DFT results

amorphous InGaZnO_x (In/Ga/Zn molar ratio 5/1/6), O atom (neighbours Zn at 2.02 Å (which has 4 O), In at 2.14 Å (5 O), Zn at 2.24 Å (5 O), In at 2.36 Å (6 O)), no defects, quench #4, broadening = 1 eV, energy calibrated to expt. ZnO peak by LAK with a full core hole on r2SCAN geometries (remark: not checked against measurements; a learned potential made the glass) -> peak cross-section of the O K-edge absorption (the only peak) 0.87 Mb